Simulation summary

crystal & space group & theory & compression modulus [GPa] \\
\hline
TiHf2B6 & P6/mmm & GGA-PBEsol & 260 \\
CaAuZn$_{2}$Ge & I4mm, No. 107 & GGA-PBEsol & 79 \\
Pd$_{4}$In$_{3}$GaSn$_{4}$ & P-43m, No. 215 & HSE & 89 \\
LaRhBN & P4/nmm, No. 129 & MACE-MPA-0 (machine-learned potential) & 148 \\